Computed values

vdW-DF-cx run on cubic ordered Sn0.75Si0.25C [P-43m, No. 215], P-42m ordering (remark: doubtful: it includes the strain energy of another functional's geometry) finished: energy difference ΔE with respect to the P-43m ordered configuration = 0.001 meV atom⁻¹
DFT (PBEsol) run on cubic GaB3P4 [P-43m, No. 215], P-42m ordering finished: energy difference ΔE with respect to the P-43m ordered configuration = 0.000 meV atom⁻¹
DFT (PBE) run on orthorhombic ordered AlSb0.75P0.25 [Amm2, No. 38], Imm2 ordering (remark: doubtful: it includes the strain energy of another functional's geometry) finished: energy difference ΔE with respect to the P-43m ordered configuration = 9.067 meV atom⁻¹
PW91 run on orthorhombic ordered Zn0.75Hg0.25Te [Amm2, No. 38], Imm2 ordering (remark: doubtful: it includes the strain energy of another functional's geometry) finished: energy difference ΔE with respect to the P-43m ordered configuration = 4.264 meV atom⁻¹
r2SCAN meta-GGA run on orthorhombic NbAg3Se4 [Imm2, No. 44] (remark: doubtful: it includes the strain energy of another functional's geometry) finished: energy difference ΔE with respect to the P-43m ordered configuration = 167.6 meV atom⁻¹
DFT (PBE) run on ZnCd3S4 [P-43m], P-42m order finished: energy difference ΔE with respect to the P-43m ordered configuration = 0.000 meV atom⁻¹
r2SCAN meta-GGA run on orthorhombic ordered Al0.75In0.25N [Amm2, No. 38], Imm2 ordering finished: energy difference ΔE with respect to the P-43m ordered configuration = 23.93 meV atom⁻¹
GFN1-xTB (tight binding) run on orthorhombic ordered Al0.75In0.25P [Amm2, No. 38], Ima2 ordering finished: energy difference ΔE with respect to the P-43m ordered configuration = 3.863 meV atom⁻¹